harmonic transition-state theory on optB88-vdW//rev-vdW-DF2 gives the CH3NC(CH2)NCH* fragmentation step giving CH3NCCH2* + HCN* on an Ru(10-11) slab (remark: the same calculation in rev-vdW-DF2 missed its lab check on barriers) a log10 of the forward rate coefficient in s⁻¹ at 200 °C of 8.7, a log10 of the forward rate coefficient in s⁻¹ at 300 °C of 9.5, a log10 of the forward rate coefficient in s⁻¹ at 400 °C of 10.2 and a 300 °C reverse rate constant per site at unit coverages, log10(k/s⁻¹) of 0.0.
harmonic transition-state theory on r2SCAN+rVV10//rev-vdW-DF2 predicts that the elementary step *CH3CH2CHC → *CH3CHCHC + *H over Sc/Si-terminated ScSi(010) (lattice parameters ordered c < a < b) (remark: the same calculation in rev-vdW-DF2 missed its lab check on barriers; the program warned about an electronic state) has a log10 of the forward rate coefficient in s⁻¹ at 200 °C of 4.9, a log10 of the forward rate coefficient in s⁻¹ at 300 °C of 6.3, a log10 of the forward rate coefficient in s⁻¹ at 400 °C of 7.4 and a 300 °C reverse rate constant per site at unit coverages, log10(k/s⁻¹) of 4.8.
harmonic transition-state theory on RPBE//rev-vdW-DF2 gives the reaction MoH2Cp2* → MoH2(Cp)* + (Cp)* on Mo(110) precovered with 1.7 (Cp) per nm² (1.75 nm² cell) (remark: the barrier may be far too high, as the path may not begin at the reactant's lowest pose; may be too fast, as any rise to the separated fragments isn't counted) a log10 of the forward rate coefficient in s⁻¹ at 200 °C of 4.6, a log10 of the forward rate coefficient in s⁻¹ at 300 °C of 6.1, a log10 of the forward rate coefficient in s⁻¹ at 400 °C of 7.2 and a log10 of the reactive sticking coefficient at 300 °C, neglecting site blocking by the layer of -0.1.
harmonic transition-state theory on r2SCAN+rVV10//rev-vdW-DF2 gives the reaction Mo(NH3)(Cp)* → Mo(NH2)(Cp)* + H* on Mo/N-terminated β-Mo2N(001) (remark: the same calculation in rev-vdW-DF2 missed its lab check on barriers) a log10 of the forward rate coefficient in s⁻¹ at 200 °C of 12.3, a log10 of the forward rate coefficient in s⁻¹ at 300 °C of 12.3, a log10 of the forward rate coefficient in s⁻¹ at 400 °C of 12.4 and a 300 °C reverse rate constant per site at unit coverages, log10(k/s⁻¹) of -1.3.